{"compound": "otherwise clean Si0.75Ge0.25(001)-2×1", "system": "band of the Si-H stretch of SiH bonded to three Si (one mode per cell) at the reacting site before the step Cl* + H* → HCl(g) (at neighbouring atoms of two dimers in one row (Si-Cl and Si-H)), 2.4 nm² cell", "method": "rev-vdW-DF2", "remark": "not checked against measurements", "IIR per cell (E ⊥ surface) [km/mol]": 11}
{"compound": "α-cristobalite SiO2(101) with 4.9 single silanols per nm²", "system": "band of the antisymmetric C-H stretch of CH2 bonded to two C (2 modes per cell) at the reacting site after the step O-H* + SiMe3(NC4H8) → O-SiMe2(NC4H8)* + CH4, 1.6 nm² cell", "method": "GGA-PBEsol", "remark": "not checked against measurements; the product may have lower forms; rough, from few k-points", "integrated IR absorption intensity per cell, summed over both in-plane polarisations [km/mol]": 14}
{"compound": "pristine Al(111)", "system": "band of the symmetric Al-Mo stretch of Mo bonded to four Al and four Cl (mixed with the motion of the slab's own bonds; Al-Cl stretch of Cl bonded to Al and Mo; one mode per cell) at the reacting site before the step MoCl4* → MoCl3* + Cl* (earlier: MoCl5 dissociates at its bond to Cl), 1.1 nm² supercell", "method": "GGA-PBEsol", "remark": "not checked against measurements", "IIR per cell (E ⊥ surface) [km/mol]": 0.1}
{"compound": "(3 NH2 + NH3)/AlN(0001) with one adsorbate atop every surface Al", "system": "band of the umbrella of NH3 bonded to Al (3 modes per cell), 1.0 nm² supercell", "method": "r²SCAN+rVV10", "remark": "not checked against measurements; the slab has an unscreened polarization field", "IIR per cell (E ⊥ surface) [km/mol]": 100}
{"compound": "hydroxylated m-ZrO2(-111) surface at a bridging OH coverage of 4.5 nm⁻²", "system": "band of the bend of OH bonded to Hf and two Zr (the lower in wavenumber of 2 such; one mode per cell) at the reacting site before the step O-H* + O-HfCl3* → (O)2HfCl2* + HCl (earlier: HfCl4 binds at O-H and loses Cl as HCl), 1.3 nm² supercell", "method": "rev-vdW-DF2", "remark": "not checked against measurements", "IIR per cell (E ⊥ surface) [km/mol]": 7.7}
{"compound": "bare Ge(100), with buckled dimers (p(2×2))", "system": "band of the Ge-Cl stretch of Cl bonded to Ge (2 modes per cell) at the reacting site after the step MoO2Cl* → MoO2* + Cl* (earlier: MoO2Cl2 dissociates at its bond to Cl), 1.3 nm² cell", "method": "GGA-PBEsol", "remark": "not checked against measurements; the product may have lower forms", "IIR per cell (E ⊥ surface) [km/mol]": 22}
{"compound": "β-Si3N4(0001) with 6.0 NH2 and 6.0 NH per nm²", "system": "band of the rock of CH3 bonded to Si (the highest in wavenumber of 3 such; 2 modes per cell) at the reacting site after the step N-H* + SiMe3Cl → N-SiMe2Cl* + CH4, 1.5 nm² cell", "method": "rev-vdW-DF2", "remark": "not checked against measurements; the product may have lower forms", "IIR per cell (E ⊥ surface) [km/mol]": 1.9}
{"compound": "clean Si(111)-2×2 with adatoms", "system": "band of the Si-H stretch of SiH bonded to two Cl and Si (one mode per cell) at the reacting site after the step SiH2Cl2(g) → SiHCl2* + H* (at an adatom and the nearest rest atom (bare Si and bare Si)), 1.5 nm² cell", "method": "GGA-PBEsol", "remark": "not checked against measurements; the product may have lower forms", "IIR per cell (E ⊥ surface) [km/mol]": 17}
{"compound": "a-InGaZnO4 terminated by OH at an areal density of 6.9 nm⁻²", "system": "band of the umbrella of CH3 bonded to N (mixed with the antisymmetric deformation of CH3 bonded to Si; 2 modes per cell) at the reacting site before the step O-H* + O-SiMe2(NMe2)* → (O)2SiMe2* + HNMe2 (earlier: SiMe2(NMe2)2 binds at O-H and loses NMe2 as HNMe2), 1.2 nm² supercell", "method": "r²SCAN+rVV10", "remark": "not checked against measurements; one small patch, and a learned potential made the glass", "IIR per cell (E ⊥ surface) [km/mol]": 1.1}
{"compound": "bare Rh(111)", "system": "band of the in-plane vibration of H bonded to three Rh (the lower in wavenumber of 2 such; one mode per cell) at the reacting site after the step H2O → OH* + H* (H2O dissociates at a bond to H), 1.0 nm² cell", "method": "rev-vdW-DF2", "remark": "not checked against measurements; the product may have lower forms", "IIR per cell (E ⊥ surface) [km/mol]": 0.0}
{"compound": "TiN(111), with a full layer of O in the places of the next N, and H on one O in three", "system": "band of the rock of CH3 bonded to Si (mixed with the antisymmetric Si-C stretch of CH3 bonded to Si; the 2nd highest in wavenumber of 3 such; 2 modes per cell) at the reacting site after the step O-H* + SiMe3(NMe2) → O-SiMe3* + HNMe2, 0.9 nm² cell", "method": "rev-vdW-DF2", "remark": "not checked against measurements; an idealized termination; the product may have lower forms", "IIR per cell (E ⊥ surface) [km/mol]": 0.0}
{"compound": "α-Al2O3(0001) (hydroxylated, bridging OH: 15.3 nm⁻²)", "system": "band of the antisymmetric deformation of CH3 bonded to Si (6 modes per cell) at the reacting site before the step O-SiMe3* + AlMe3 → O-AlMe2* + SiMe4 (earlier: SiMe3(NMe2) binds at O-H and loses NMe2 as HNMe2), 1.4 nm² supercell", "method": "GGA-PBEsol", "remark": "not checked against measurements; rough, from few k-points", "integrated IR absorption intensity per cell, summed over both in-plane polarisations [km/mol]": 3.9}
{"compound": "Si0.5Ge0.5(100) bearing OH at the Si end and H at the Ge end of each dimer, zigzagging along the dimer row", "system": "band of the torsion of OH bonded to Si (2 modes per cell) at the reacting site after the step O-H* + MoO2Cl2 → O-MoO2Cl* + HCl, 1.2 nm² supercell", "method": "GGA-PBEsol", "remark": "not checked against measurements; one random arrangement of the alloy; the product may have lower forms; rough, from few k-points", "integrated IR absorption intensity per cell, summed over both in-plane polarisations [km/mol]": 110}
{"compound": "pristine Ir(111)", "system": "band of the bend of IrH bonded to 9 Ir (the higher in wavenumber of 2 such; one mode per cell) at the reacting site before the step Br* + H* → HBr (earlier: HBr dissociates at a bond to H), 1.0 nm² supercell", "method": "GGA-PBEsol", "remark": "not checked against measurements", "IIR per cell (E ⊥ surface) [km/mol]": 0.2}
{"compound": "bare Ag(111)", "system": "band of the umbrella of CH3 bonded to N (mixed with the antisymmetric deformation of CH3 bonded to Si; 2 modes per cell) at the reacting site after the step SiMe3(NMe2) → SiMe3* + NMe2*, 1.2 nm² cell", "method": "rev-vdW-DF2", "remark": "not checked against measurements; the product may have lower forms", "IIR per cell (E ⊥ surface) [km/mol]": 0.5}
{"compound": "pristine Ru(0001)", "system": "band of the Mo-O stretch of O bonded to Mo and Ru (one mode per cell) at the reacting site after the step MoO2Cl* → MoO2* + Cl* (earlier: MoO2Cl2 dissociates at its bond to Cl), 1.0 nm² supercell", "method": "GGA-PBEsol", "remark": "not checked against measurements; the product may have lower forms", "IIR per cell (E ⊥ surface) [km/mol]": 0.1}